DFT results

With HSE06 on r²SCAN+rVV10 geometries, we obtain for wurtzite AlN with 16.7% Mg and 16.7% Ti on the cation sublattice (film orientation (0001), biaxial strain -3%, one Al32Mg8Ti8N48 SQS, switching path: uniform, via layered hexagonal) (remark: not checked against measurements) a switching barrier of 495.0 meV per formula unit.

Calculations on polar orthorhombic (Pca21) HfO2 with Sr on 6.25% of the cation sites and Ta on 12.5% of the cation sites (fully relaxed at zero stress, one Hf26Ta4Sr2O64 special quasirandom structure, uniform switching path that exchanges the polar and spacer layers) with r2SCAN (remark: not checked against measurements) yield a switching barrier of 26.9 meV per formula unit, an energy of the reversed state relative to the start, with the dopants left in place of 4.7 meV per formula unit and a spontaneous polarization (half the charge switched along c) of 48.1 μC/cm².

Calculations on wurtzite-type Al0.75Sc0.25N containing Hf at 6.25% of cation sites and charge-balancing cation vacancies at 2.08% of cation sites ((0001)-oriented film at +2% biaxial strain, single Al32Sc12Hf3N48 special quasirandom structure, lowest unconstrained polarization-switching path found for 48 formula units) with PBEsol (remark: not checked against measurements) yield a switching barrier of 32.1 meV per formula unit.

Calculations on Pca2₁ HfO2 with 6.25% In on cation sites, compensated by vacancies on 1.56% of O sites (Hf30In2O63 SQS (one configuration), (001) film strained biaxially by +2%, collective polarization reversal, o-t-o path) with r2SCAN (remark: not checked against measurements; the tetragonal structure is no minimum here, so the path may pass by others) yield a switching barrier of 49.1 meV per formula unit, an energy of the reversed state relative to the start, with the dopants left in place of 0.5 meV per formula unit and a spontaneous polarization (half the charge switched along c) of 40.8 μC/cm².

Calculations on Hf0.5Zr0.5O2:(La,Cl) in the polar Pca2₁ phase, 6.25% cation-site La and 3.12% anion-site Cl (fully relaxed, one Hf15Zr15La2O62Cl2 SQS, lowest unconstrained polarization switching pathway found for 32 f.u.) with r²SCAN+rVV10 (remark: not checked against measurements) yield a switching barrier of 37.6 meV per formula unit.

With PBEsol, we obtain for Pca2₁ HfO2 with 6.25% Mg on cation sites, compensated by vacancies on 3.12% of O sites ((111)-oriented film at -2% biaxial strain, single Hf30Mg2O62 special quasirandom structure, lowest unconstrained polarization-switching path found for 32 formula units) (remark: not checked against measurements) a switching barrier of 17.3 meV per formula unit.

Calculations on wurtzite GaN with Ca on 12.5% of the cation sites and Sn on 12.5% of the cation sites (stress-free, one quasi-random Ga36Ca6Sn6N48 cell, uniform polarization reversal through the layered hexagonal structure) with r2SCAN (remark: not checked against measurements) yield a switching barrier of 354.7 meV per formula unit, an energy of the reversed state relative to the start, with the dopants left in place of -2.6 meV per formula unit and a spontaneous polarization (half the charge switched along c) of 121.8 μC/cm².

Calculations on wurtzite ZnO with 8.33% Be on the cation sublattice (film orientation (0001), biaxial strain -3%, one Zn44Be4O48 SQS, switching path: uniform, via layered hexagonal) with r2SCAN (remark: not checked against measurements) yield a switching barrier of 343.7 meV per formula unit, an energy of the reversed state relative to the start, with the dopants left in place of 0.1 meV per formula unit and a spontaneous polarization (half the charge switched along c) of 100.4 μC/cm².